DFT results

Rb₂TiH₅ (P4/mmm) | SevenNet-l3i5 (machine-learned potential) | heat of formation -0.22 eV/atom